Simulation summary

1. W self-diffusion along the Σ11 (113)[1-10] symmetric tilt grain boundary in bcc W: r²SCAN (remark: this method missed its lab check) energy barrier for tungsten-vacancy migration parallel to [1-10] 1.83 eV, energy barrier for tungsten-vacancy migration parallel to [33-2] 1.83 eV, migration energy of the W self-interstitial atom (SIA) in the [1-10] direction 1.06 eV, migration energy of the W self-interstitial atom (SIA) in the [33-2] direction 1.55 eV